Q: What does r2SCAN give for BaMn3As3 (P6_3/m)?
A: The plasma frequency is 0.80 eV, the Fermi velocity v_F (rms) is 2.01 ×10⁵ m/s, the bulk resistivity × electron mean free path is 188 ×10⁻¹⁶ Ω m², the ω_p,min is 0.52 eV, the largest intraband plasma frequency is 1.18 eV and the ρλ along the most favorable axis is 86.9 ×10⁻¹⁶ Ω m².

Q: What does r2SCAN give for RbCu4P2 (R-3m)?
A: The plasma frequency is 3.99 eV, the Fermi velocity v_F (rms) is 6.77 ×10⁵ m/s, the bulk resistivity × electron mean free path is 22.2 ×10⁻¹⁶ Ω m², the ω_p,min is 0.22 eV, the largest intraband plasma frequency is 4.89 eV and the ρλ along the most favorable axis is 14.8 ×10⁻¹⁶ Ω m².

Task: estimate the r2SCAN+rVV10 result for Ag3AuTe2 (P-1).
Answer: plasma frequency 1.87 eV, Fermi velocity v_F (rms) 4.01 ×10⁵ m/s, bulk resistivity × electron mean free path 64.6 ×10⁻¹⁶ Ω m², ω_p,min 1.43 eV, largest intraband plasma frequency 2.21 eV and ρλ along the most favorable axis 50.2 ×10⁻¹⁶ Ω m²

Task: estimate the r2SCAN result for La9Sn3C2 (P-3m1).
Answer: plasma frequency 2.79 eV, Fermi velocity v_F (rms) 3.43 ×10⁵ m/s, bulk resistivity × electron mean free path 23.0 ×10⁻¹⁶ Ω m², ω_p,min 2.78 eV, largest intraband plasma frequency 2.82 eV and ρλ along the most favorable axis 22.3 ×10⁻¹⁶ Ω m²

Task: estimate the r2SCAN result for CaPt6B4 (P-3m1).
Answer: plasma frequency 4.29 eV, Fermi velocity v_F (rms) 6.23 ×10⁵ m/s, bulk resistivity × electron mean free path 17.6 ×10⁻¹⁶ Ω m², ω_p,min 3.96 eV, largest intraband plasma frequency 4.45 eV and ρλ along the most favorable axis 17.0 ×10⁻¹⁶ Ω m²

Task: estimate the r2SCAN result for Fe4NiPd3 (C2/m).
Answer: plasma frequency 5.83 eV, Fermi velocity v_F (rms) 5.10 ×10⁵ m/s, bulk resistivity × electron mean free path 10.1 ×10⁻¹⁶ Ω m², ω_p,min 5.14 eV, largest intraband plasma frequency 6.56 eV and ρλ along the most favorable axis 7.18 ×10⁻¹⁶ Ω m²

Q: What does r2SCAN give for CrAm6Si2S14 (P3)?
A: The plasma frequency is 0.52 eV, the Fermi velocity v_F (rms) is 0.70 ×10⁵ m/s, the bulk resistivity × electron mean free path is 166 ×10⁻¹⁶ Ω m², the ω_p,min is 0.22 eV, the largest intraband plasma frequency is 0.85 eV and the ρλ along the most favorable axis is 75.0 ×10⁻¹⁶ Ω m².

Q: What does r2SCAN give for Pt6AuZn5 (Immm)?
A: The plasma frequency is 6.14 eV, the Fermi velocity v_F (rms) is 9.25 ×10⁵ m/s, the bulk resistivity × electron mean free path is 12.7 ×10⁻¹⁶ Ω m², the ω_p,min is 5.50 eV, the largest intraband plasma frequency is 7.06 eV and the ρλ along the most favorable axis is 9.99 ×10⁻¹⁶ Ω m².